Within DFT-r2SCAN, an O atom (bonded to 1 In and 2 Ga; 1.86 Å from the defect) at interstitial H (charge -1; as a hydroxyl; nearest metals Ga at 2.4 Å, Ga at 2.5 Å, Ga at 2.7 Å, Ga at 2.8 Å and In at 3.2 Å) in amorphous indium gallium oxide with an atomic In:Ga ratio of 1:2 (remark: such values missed their lab check; a learned potential made the glass; it may ionize in a larger cell; metals trap two of the electrons, and in HSE06 such forms are almost never as stable as charge +1) is found to have an oxygen-17 quadrupolar coupling C_Q of -5.35 MHz and an EFG asymmetry parameter η of 0.37.

A Zn atom (neighbours O at 1.95, 1.96 and 2.02 Å; H at 1.62 Å; nearest metal Zn at 2.65 Å; 1.62 Å from the defect) at an O vacancy holding one H (charge -1; as H on metal; the missing O was bonded to 3 Zn; nearest metals Zn at 1.7 Å, Zn at 1.7 Å, Zn at 2.8 Å, Zn at 3.1 Å and In at 3.1 Å) in amorphous indium zinc oxide with an atomic In:Zn ratio of 1:2 was studied in HSE06 on r2SCAN geometries (remark: such values missed their lab check; a learned potential made the glass; it may ionize in a larger cell; metals trap two of the electrons, and in HSE06 such forms are almost never as stable as charge +1; includes a lasting rearrangement of the glass), where its ⁶⁷Zn quadrupole coupling constant (C_Q) equals 19.2 MHz and its EFG asymmetry parameter η equals 0.84.

The band of the antisymmetric Al-C stretch of CH3 bonded to Al (mixed with the skeletal bend at Al bonded to two C and two O; one mode per cell) at the reacting site after the step O-H* + AlMe3 → O-AlMe2* + CH4 on InGaZnO₄ (amorphous, surface OH: 6.9 nm⁻²) (cell area 1.2 nm²) was studied in rev-vdW-DF2 (remark: one small patch, and a learned potential made the glass; the product may have lower forms), where its average interatomic distance in the bonds that stretch equals 1.978 Å.

Within PBEsol ΔSCF on r2SCAN+rVV10 geometries, a surface Zn atom (bonded to 3 O, and to O of the adsorbate; level with the adsorbate-free surface's top heavy atom) beside the adsorbed product of the step MeOH → OMe* + H* (MeOH dissociates at a bond to H) on clean wurtzite ZnO(10-10) (adsorbed at a surface density of 0.75 × 10¹⁴ per cm²) (remark: the product may have lower forms) is found to have a Zn 2p3/2 CLS relative to the substrate component of 0.57 eV.